Calculated properties

1. α-cristobalite SiO2(101) slab terminated by 4.9 single Si–OH groups per nm² of surface, etch step (*O)3Si(OH) + HCOOH(g) → (*O)2Si(OCHO)(OH) + *OH (HCOOH breaking the Si-O back bond), A_cell = 1.63 nm²: r2SCAN+rVV10 zero-point contribution to the activation barrier measured from the adsorbed reactant -0.02 eV, ZPE correction to the transition-state energy relative to the separated reactants 0.04 eV, ΔZPE_ads (before reaction) 0.06 eV, zero-point energy correction to the reaction energy relative to the separated reactants 0.05 eV
2. silicon (100)-(2×1) with a single fluorine on each dimer atom, etch step (*O)2(*SiF)SiF + F(g) → (*O)(*SiF)SiF2 + *O• (F• breaking the Si-O back bond, from the Si side; O inserted in two of its back bonds), 1.18 nm² slab cell: r2SCAN+rVV10 (remark: its electronic state is in doubt; the saddle covers only a later part of the step) zero-point vibrational energy correction to the reaction barrier from the path's starting geometry -0.02 eV, zero-point energy correction to the transition-state energy, relative to the separated reactants 0.02 eV
3. (0001) surface of β-Si3N4 with 6.0 NH2 nm⁻² and 6.0 NH nm⁻², etch step (*N)2(*NH)SiF + MeOH(g) → (*N)2SiF(OCH3)···*NH2 (MeOH adding across the Si-N back bond (to *NH)), 1.50 nm² slab cell: r2SCAN+rVV10 zero-point energy contribution to the activation energy from the adsorbed state -0.11 eV, zero-point energy correction to the transition-state energy, relative to the separated reactants -0.06 eV, zero-point vibrational energy correction to the adsorption energy before reaction 0.05 eV, ZPE correction to the reaction energy (separated reactants → product) 0.10 eV
4. otherwise clean Si(001)-(2×1) surface, reaction F* + H* → HF(g) (recombinative desorption) at the two atoms of one dimer (Ge-F and Ge-H), in-plane supercell area 2.36 nm²: r2SCAN+rVV10 change in activation barrier due to zero-point energy -0.08 eV, ΔZPE of reaction (to separated products) -0.02 eV
5. unpassivated, adsorbate-free Si(001) surface, 2×1, reaction SiH3CH3(g) → SiH2CH3* + H* (dissociative adsorption; SiH2CH3 goes to the P atom and H to the Si atom) at the two atoms of one dimer (bare Si and bare P), in-plane supercell area 2.36 nm²: r2SCAN+rVV10 ZPE contribution to the surface reaction barrier Ea, referenced to the adsorbed reactant -0.01 eV, zero-point energy correction to the transition-state energy relative to the separated reactants 0.02 eV, ΔE_ZPE of adsorption, prior to reaction 0.03 eV, ZPE correction to the reaction energy, separated reactants → product 0.05 eV
6. amorphous-phase Al2O3, θ(F) = 7.2 nm⁻², ligand transfer F* + Hhfac → hfac* + HF, which hands hfac to a top Al atom (originally bonded to 2 O and 2 F), 1.11 nm² slab cell: r2SCAN+rVV10 (remark: one patch of a glass that a learned potential made; the surface is metastable, as it has a lower form) zero-point energy contribution to the activation energy from the adsorbed state -0.04 eV, zero-point energy correction to the transition-state energy, relative to the separated reactants 0.01 eV, zero-point vibrational energy correction to the adsorption energy before reaction 0.05 eV, zero-point energy correction to the reaction energy, from separated reactants to separated products -0.07 eV
7. otherwise H-passivated Ge(001) 2×1 strained −3.0% in plane, reaction Cl* + H* → HCl(g) (recombinative desorption) at neighbouring atoms of two dimers in one row (Ge-Cl and Ge-H), in-plane supercell area 2.41 nm²: r2SCAN+rVV10 (remark: the saddle may be that of another motion) change in activation barrier due to zero-point energy -0.03 eV